crystal & system & functional & remark & lower end of the band's harmonic frequency range [cm⁻¹] & maximum harmonic wavenumber among the band's modes [cm⁻¹] \\
\hline
(101)-oriented alpha-cristobalite SiO$_{2}$ with 4.9 Q3 Si-OH surface sites per nm² & band of the antisymmetric deformation of CH3 bonded to O (2 modes per cell) at the reacting site after the step O-H* + Si(nPr)(OMe)3 → O-Si(nPr)(OMe)2* + MeOH, 1.6 nm² per periodic cell & r²SCAN+rVV10 & such values missed their lab check in r2SCAN+rVV10; the product may have lower forms & 1485 & 1496 \\
Si(100)-(2×1), with one OH and one H on each dimer, and every OH on the same side of the row & band of the antisymmetric deformation of CH3 bonded to N (mixed with the antisymmetric deformation of CH3 bonded to C; the lower in wavenumber of 2 such; 3 modes per cell) at the reacting site after the step O-H* + Hf(NEtMe)4 → O-Hf(NEtMe)3* + HNEtMe, 1.2 nm² cell & r²SCAN+rVV10 & the product may have lower forms & 1431 & 1462 \\